First-principles data

gas-phase ligand exchange Al(CH3CH(CH3)O)(CH3)2 + AlH3 → AlH(CH3CH(CH3)O)(CH3) + AlH2(CH3)
functional: collision-limit rate theory on CCSD(T)//ωB97X-D3(BJ)
remark: not checked against measurements; no saddle was found, and the real rate may be far lower; the pair may be trapped as a complex
log10 of the upper-bound bimolecular rate constant in cm³/(molecule·s) at 100 °C (high-pressure limit): -9.5
log10 of the upper-bound bimolecular rate constant in cm³/(molecule·s) at 200 °C (high-pressure limit): -9.4
log10 of the upper-bound bimolecular rate constant in cm³/(molecule·s) at 300 °C (high-pressure limit): -9.4
log10 of the upper-bound bimolecular rate constant in cm³/(molecule·s) at 400 °C (high-pressure limit): -9.4

the gas-phase ligand exchange TaBr5 + Al(CH3)3 → Ta(CH3)Br4 + Al(CH3)2Br
functional: collision theory for hard spheres 5 Å across
remark: not checked against measurements; no saddle was found, and the real rate may be far lower
log10 of the upper-bound bimolecular rate constant in cm³/(molecule·s) at 100 °C (high-pressure limit): -9.6
log10 of the upper-bound bimolecular rate constant in cm³/(molecule·s) at 200 °C (high-pressure limit): -9.5
log10 of the upper-bound bimolecular rate constant in cm³/(molecule·s) at 300 °C (high-pressure limit): -9.5
log10 of the upper-bound bimolecular rate constant in cm³/(molecule·s) at 400 °C (high-pressure limit): -9.4

insertion reaction NbI5 + SiF2 → Nb(SiF2I)I4 in the gas phase
functional: collision theory for hard spheres 5 Å across
remark: not checked against measurements; no saddle was found, and the real rate may be far lower; may be far slower at low pressure
log10 of the upper-bound bimolecular rate constant in cm³/(molecule·s) at 100 °C (high-pressure limit): -9.5
log10 of the upper-bound bimolecular rate constant in cm³/(molecule·s) at 200 °C (high-pressure limit): -9.5
log10 of the upper-bound bimolecular rate constant in cm³/(molecule·s) at 300 °C (high-pressure limit): -9.5
log10 of the upper-bound bimolecular rate constant in cm³/(molecule·s) at 400 °C (high-pressure limit): -9.4

gas-phase oxidative-addition pathway from RhH(CO)3 + SiH2Cl2 to RhH2(SiHCl2)(CO)3
functional: collision-limit rate theory on ωB97M-V//ωB97X-D3(BJ)
remark: this method missed its lab check on rates; no saddle was found, and the real rate may be far lower; may be far slower at low pressure
log10 of the upper-bound bimolecular rate constant in cm³/(molecule·s) at 100 °C (high-pressure limit): -9.6
log10 of the upper-bound bimolecular rate constant in cm³/(molecule·s) at 200 °C (high-pressure limit): -9.5
log10 of the upper-bound bimolecular rate constant in cm³/(molecule·s) at 300 °C (high-pressure limit): -9.5
log10 of the upper-bound bimolecular rate constant in cm³/(molecule·s) at 400 °C (high-pressure limit): -9.6

the gas-phase ligand exchange ZnCl2 + SiH3N(CH3)2 → Zn(N(CH3)2)Cl + SiH3Cl
functional: collision-limit rate theory on r2SCAN-D4//ωB97X-D3(BJ)
remark: not checked against measurements; no saddle was found, and the real rate may be far lower
log10 of the upper-bound bimolecular rate constant in cm³/(molecule·s) at 100 °C (high-pressure limit): -18.8
log10 of the upper-bound bimolecular rate constant in cm³/(molecule·s) at 200 °C (high-pressure limit): -16.7
log10 of the upper-bound bimolecular rate constant in cm³/(molecule·s) at 300 °C (high-pressure limit): -15.4
log10 of the upper-bound bimolecular rate constant in cm³/(molecule·s) at 400 °C (high-pressure limit): -14.5

gas-phase oxidative addition RhCp(CO) + SiH2Cl2 → RhH(SiHCl2)Cp(CO)
functional: collision theory for hard spheres 5 Å across
remark: not checked against measurements; no saddle was found, and the real rate may be far lower; may be far slower at low pressure
log10 of the upper-bound bimolecular rate constant in cm³/(molecule·s) at 100 °C (high-pressure limit): -9.6
log10 of the upper-bound bimolecular rate constant in cm³/(molecule·s) at 200 °C (high-pressure limit): -9.5
log10 of the upper-bound bimolecular rate constant in cm³/(molecule·s) at 300 °C (high-pressure limit): -9.5
log10 of the upper-bound bimolecular rate constant in cm³/(molecule·s) at 400 °C (high-pressure limit): -9.4

NbF5 + AlI3 → NbF4I + AlFI2 (gas-phase ligand exchange)
functional: collision-limit rate theory on PBE0-D3(BJ)//ωB97X-D3(BJ)
remark: not checked against measurements; no saddle was found, and the real rate may be far lower
log10 of the upper-bound bimolecular rate constant in cm³/(molecule·s) at 100 °C (high-pressure limit): -10.5
log10 of the upper-bound bimolecular rate constant in cm³/(molecule·s) at 200 °C (high-pressure limit): -10.1
log10 of the upper-bound bimolecular rate constant in cm³/(molecule·s) at 300 °C (high-pressure limit): -9.9
log10 of the upper-bound bimolecular rate constant in cm³/(molecule·s) at 400 °C (high-pressure limit): -9.8

TiI4 + AlH(CH3)2 → TiHI3 + Al(CH3)2I (gas-phase ligand exchange)
functional: collision-limit rate theory on ωB97M-V//ωB97X-D3(BJ)
remark: not checked against measurements; no saddle was found, and the real rate may be far lower
log10 of the upper-bound bimolecular rate constant in cm³/(molecule·s) at 100 °C (high-pressure limit): -9.5
log10 of the upper-bound bimolecular rate constant in cm³/(molecule·s) at 200 °C (high-pressure limit): -9.5
log10 of the upper-bound bimolecular rate constant in cm³/(molecule·s) at 300 °C (high-pressure limit): -9.4
log10 of the upper-bound bimolecular rate constant in cm³/(molecule·s) at 400 °C (high-pressure limit): -9.4

the gas-phase insertion GaF3 + SiF2 → Ga(SiF3)F2
functional: collision theory for hard spheres 5 Å across
remark: not checked against measurements; no saddle was found, and the real rate may be far lower; may be far slower at low pressure
log10 of the upper-bound bimolecular rate constant in cm³/(molecule·s) at 100 °C (high-pressure limit): -9.5
log10 of the upper-bound bimolecular rate constant in cm³/(molecule·s) at 200 °C (high-pressure limit): -9.4
log10 of the upper-bound bimolecular rate constant in cm³/(molecule·s) at 300 °C (high-pressure limit): -9.4
log10 of the upper-bound bimolecular rate constant in cm³/(molecule·s) at 400 °C (high-pressure limit): -9.3

ScCl3 + AlI3 → ScCl2I + AlClI2 (gas-phase ligand exchange)
functional: collision-limit rate theory on r2SCAN-D4//ωB97X-D3(BJ)
remark: not checked against measurements; no saddle was found, and the real rate may be far lower; one step's saddle wasn't found in DFT; the pair may be trapped as a complex
log10 of the upper-bound bimolecular rate constant in cm³/(molecule·s) at 100 °C (high-pressure limit): -9.7
log10 of the upper-bound bimolecular rate constant in cm³/(molecule·s) at 200 °C (high-pressure limit): -9.7
log10 of the upper-bound bimolecular rate constant in cm³/(molecule·s) at 300 °C (high-pressure limit): -9.6
log10 of the upper-bound bimolecular rate constant in cm³/(molecule·s) at 400 °C (high-pressure limit): -9.6

the gas-phase protolysis WOF4 + HCOOH → WO(HCOO)F3 + HF
functional: collision-limit rate theory on PW6B95-D3(BJ)//ωB97X-D3(BJ)
remark: the same calculation in ωB97M-V missed its lab check on rates; no saddle was found, and the real rate may be far lower
log10 of the upper-bound bimolecular rate constant in cm³/(molecule·s) at 100 °C (high-pressure limit): -12.9
log10 of the upper-bound bimolecular rate constant in cm³/(molecule·s) at 200 °C (high-pressure limit): -12.3
log10 of the upper-bound bimolecular rate constant in cm³/(molecule·s) at 300 °C (high-pressure limit): -11.9
log10 of the upper-bound bimolecular rate constant in cm³/(molecule·s) at 400 °C (high-pressure limit): -11.6

the gas-phase ligand exchange SnCl2 + BH3 → SnHCl + BH2Cl
functional: collision-limit rate theory on ωB97M-V//ωB97X-D3(BJ)
remark: not checked against measurements; no saddle was found, and the real rate may be far lower
log10 of the upper-bound bimolecular rate constant in cm³/(molecule·s) at 100 °C (high-pressure limit): -15.3
log10 of the upper-bound bimolecular rate constant in cm³/(molecule·s) at 200 °C (high-pressure limit): -13.9
log10 of the upper-bound bimolecular rate constant in cm³/(molecule·s) at 300 °C (high-pressure limit): -12.9
log10 of the upper-bound bimolecular rate constant in cm³/(molecule·s) at 400 °C (high-pressure limit): -12.2